DFT results

compound & symmetry & theory & result \\
\hline
Lu3Ga5O12 & Ia-3d & an estimate of Ce³⁺'s light (r2SCAN+U ΔSCF and a learned potential's force constants) & estimated Stokes shift of Ce³⁺ 0.24 eV; estimated width of each of Ce³⁺'s two emission bands at 300 K 207 meV \\
orthorhombic Ca$_{3}$SnSe$_{4}$ & Cmmm & HSE & net moment 0.00 μB/atom \\